First-principles data

AM05 run on NiPt3Se4 (#69) (remark: doubtful: it includes the strain energy of another functional's geometry) finished: formation energy = -0.02 eV per atom
PBEsol run on BaSr2AlO4F (I4/mcm), -2.4% biaxial strain in the (110) plane, other dimensions held finished: hole mass (harmonic mean over directions) = 1.737 m_e, energy relative to the unstrained cell = 13.67 meV/atom, mean in-plane stress, positive in tension = -6.655 GPa
PBEsol run on Y3As2Bi (#164), P3m1 atomic arrangement with 33% mixed pairs (remark: doubtful: a label or description may not fit the structure that was computed) finished: density of states within about 0.4 eV of the Fermi level = 0.217 states/eV per atom, energy relative to the P-3m1 order with 33% unlike pairs = 0.660 meV/atom
LDA run on Zr2Ti2CrN5 (Cm), spins 120° spiral finished: net magnetic moment = 0.00 μB per atom